Computed values

rev-vdW-DF2 gives the band of the O-H stretch of weakly hydrogen-bonded OH bonded to two Hf (one mode per cell) at the reacting site before the step O-H* + (O)2HfCl2* → (O)3HfCl* + HCl (earlier: HfCl4 binds at O-H and loses Cl as HCl, then the grafted group loses Cl as HCl to another O-H; one surface proton had also moved) on HfO2(001) (monoclinic, hydroxylated, 7.6 bridging OH/nm²) (in-plane cell area of 1.1 nm²) (remark: such values missed their lab check in r2SCAN+rVV10) a vibrational frequency in the harmonic approximation of 3652 cm^-1.
transition-state theory on HSE06-D3(BJ)//r2SCAN+rVV10 gives the etch step Cl2(g) → Cl (on a further Si) + Cl (on the site's neighbour Si), with the surface's Si-Si parted, and Si-H formed (the first reaction of Cl2 near the Si-Si back bond of (*GeH)(*Si)2SiH) on Si0.5Ge0.5(100)-(2×1), with one H on each dimer atom (near the site: one Si that starts bonded to Si at 2.35, Ge at 2.38, Ge at 2.40 and Ge at 2.41 Å, 1.22 nm² cell) (remark: r2SCAN+rVV10 missed its lab check on barriers; another bond may react more easily; its electronic state is in doubt; one random arrangement of the alloy; the path was followed in a higher electronic state) a log10(r/s⁻¹) for barrier crossing per vacant site from the gas at 1 Torr and 25 °C of -1.0, a log10(r/s⁻¹) for barrier crossing per vacant site from the gas at 1 Torr and 250 °C of 0.7, a log10(r/s⁻¹) for barrier crossing per vacant site from the gas at 1 Torr and 600 °C of 1.8, a log10 of the rate constant in s⁻¹ for reaction from the adsorbed state at 25 °C of 4.1, a log10 of the rate constant in s⁻¹ for reaction from the adsorbed state at 250 °C of 7.8 and a log10 of the rate constant in s⁻¹ for reaction from the adsorbed state at 600 °C of 9.7.
r2SCAN+rVV10 gives Mg-Ta co-doped m-Hf0.5Zr0.5O2 (P21/c), 3.12 cat% Mg and 6.25 cat% Ta (no applied stress, one SQS realization with cell contents Zr15Hf14Ta2MgO64) an average AIM (Bader) charge of Ta of 3.04 e, an average AIM (Bader) charge of Hf of 2.72 e, an average AIM (Bader) charge of Zr of 2.68 e, an average AIM (Bader) charge of Mg of 1.78 e and an average AIM (Bader) charge of O of -1.35 e.
r2SCAN+rVV10 predicts that clean amorphous Al2O3 with adsorbed CO (0.90 intact molecules per nm²) (remark: one small patch, and a learned potential made the glass) has an adsorbate net charge from Bader analysis of -0.06 e and a VL shift upon adsorption of -0.53 eV.
PBEsol on rescaled r2SCAN geometries gives a free-standing 1.06 nm thick (110) film of AuAl2 (Fm-3m) (5 atomic layers) (remark: this method missed its lab check on elements' work functions) an electron work function of 4.64 eV.
PBEsol on HSE06 geometries predicts that a vacancy–silicon defect pair (V_As–Si_Ga) in zinc blende GaAs (charge +1, spin 1/2, about Cs symmetry, nucleus: As with 4 Ga at 2.45 to 2.46 Å, 6.18 Å from the atom with the most spin, mean of 2 alike) (remark: this charge is never the stable one; the isotropic part lacks core polarization; in a test radical the isotropic part was over 25% off the all-electron value) has an isotropic part of the ⁷⁵As hyperfine interaction of 30.4 MHz and a ⁷⁵As dipolar hyperfine coupling A_dip (A∥ = A_iso + 2A_dip) of 5.47 MHz.
harmonic transition-state theory on rev-vdW-DF2 gives the dissociation of adsorbed NH3 into adsorbed NH2 and H on Si/Ti-terminated C54 TiSi2(131) (a < b < c setting) (remark: this method missed its lab check on barriers) a log10 of the forward rate constant in s⁻¹ at 200 °C of 3.1, a log10 of the forward rate constant in s⁻¹ at 300 °C of 4.7, a log10 of the forward rate constant in s⁻¹ at 400 °C of 5.8, a log10 of the backward rate constant in site⁻¹ s⁻¹ at 300 °C and unit coverages of 6.0 and a log₁₀ of the surface reaction probability per collision from the gas phase at 300 °C of 0.0.
DFT (LDA) gives (Y, V) co-doped rutile TiO2 with 1 Y and 1 V on Ti sites in 16 formula units (energetically most favorable arrangement found, stress-free (P1), referred to the ideal rutile cell with a ≤ b) (remark: not checked against measurements; the rutile cell can't hold a distortion that may lower it; undoped rutile TiO2 comes out much too soft; includes local shifts around the defects) an average polar displacement of Ti along a of 0.004 Å, a polar displacement parallel to b averaged over titanium sites of 0.002 Å and a mean Ti polar displacement along the c axis of 0.016 Å.